Calculated properties

Mo self-diffusion along the coincidence interface of Mo(110) with N-terminated WC-type TaN(0001), matched at 15:14 surface cells, rotated by 0.4°, TaN strained by 1.4% and -0.7% / r²SCAN (remark: this method missed its lab check; an idealized interface; may depend on the cell's width) / migration barrier of the Mo self-interstitial (along [-111]): 4.04 eV / migration barrier of the Mo self-interstitial (along [1-12]): 4.04 eV